Simulation summary

Compound, Case, Functional, Remark, IR intensity per cell from the dynamic dipole normal to the surface [km/mol]
α-cristobalite SiO2(101) with 2.4 OSiMe3 and 2.4 OH per nm², "band of the O-H stretch of weakly hydrogen-bonded OH bonded to Si (one mode per cell) at the reacting site after the step O-H* + HfCl4 → O-HfCl3* + HCl, 1.6 nm² cell", rev-vdW-DF2, not checked against measurements; one of several forms of this termination; the product may have lower forms, 14